Simulation summary

Crystal  Symmetry  System  Method  Remark  Theoretical E<sub>g</sub> [eV]  experiment
1T-silicon ditelluride  -  +1.5% uniaxial deformation along [11-20]  HSE06+D3(BJ)  -  0.0  -
AgBr3  R-3m  -  GFN1-xTB (tight binding)  -  1.3  -
Sc<sub>2</sub>HfAs<sub>3</sub>  I4/mmm  -  HSE06  -  0.0  -
LaCuSb<sub>2</sub>O<sub>7</sub>Cl  P4/mmm  -  PBEsol+SOC  -  0.0  -
LaIr2Ga2  I4/mmm  -  HSE06  -  0.0  -
ErZrBi  P4/nmm  at 4.5 GPa  HSE06  -  0.0  -
Au<sub>3</sub>Cu  I4/mmm  -  HSE06  -  0.0  Au3Cu (ordered L1_2, Pm-3m): band gap 0 eV (metallic, no gap)
Zr<sub>4</sub>AuC<sub>2</sub>As  P-6m2  -  r2SCAN  -  0.0  -
Mg4Pt2PdZn  R-3m  -  HSE06  -  0.0  -
β-arsenic telluride  R-3m  uniaxially strained by +2.4% along [0001], zero transverse strain  SCAN+rVV10  -  0.3  unstrained As2Te3 (C2/m): band gap 1.0 eV (298 K)
AgAlSnTe4  I-4  -  HSE06  -  1.3  -
C6H8N2O2  P21/c  at 6 GPa  HSE06+D3(BJ)  -  2.9  -
InAlS<sub>2</sub>  I4/mcm  -  r²SCAN+rVV10  -  0.0  -
SnGe<sub>2</sub>SiSe<sub>8</sub>  P-4  -  PBE0-1/3  -  3.5  -
C<sub>2</sub>H<sub>6</sub>Cl<sub>5</sub>TaTe  Cmc2<sub>1</sub>  shear strain of +5.4% between the [010] and [001] directions  revPBE0  -  3.6  -
stannite Cu<sub>2</sub>ZnSiTe<sub>4</sub>  -  +1.5% uniaxial deformation along [110]  LDA  doubtful: the gap is so narrow that the bands may be crossed or inverted  0.1  unstrained Cu2ZnSiTe4 (tetragonal, I-42m): band gap 1.47 eV
MnRh2Ge4  P4/mmm  -  PBEsol+DMFT  -  0.0  -
NaZnCdInS<sub>4</sub>  P1  P1 atomic arrangement with 60% mixed pairs  HSE06  doubtful: this method may have relaxed the cell to another structure than the given one  2.2  -
In<sub>2</sub>AlTeSe<sub>2</sub>  Cm  under biaxial strain of -1% in the (001) plane  HSE06+D3  -  1.8  -
Zr<sub>2</sub>HfSn<sub>2</sub>Se<sub>10</sub>  P3m1  -  HSE06  -  1.0  -
PbSn<sub>4</sub>Te<sub>5</sub>  R-3m  -  vdW-DF  -  0.3  -
BaCa<sub>3</sub>O<sub>4</sub>  Cmmm  at 3 GPa  HSE06  -  4.3  -
Pd<sub>4</sub>Au<sub>5</sub>  I4/mmm  -  WC  -  0.0  -
CaAgTeF  P4/nmm  +1% uniaxial strain along [001], other dimensions held  DD-r²SCANH  -  2.5  -